Calculated properties

RPBE predicts that Re at the Σ17 (530)/[001] STGB of body-centered cubic Mo (1 solute atom per 0.87 nm²) (remark: the same calculation in r2SCAN missed its lab check) has a segregation energy at the most stable site, relative to a substitutional site in bulk Mo (negative = favorable segregation) of -0.31 eV.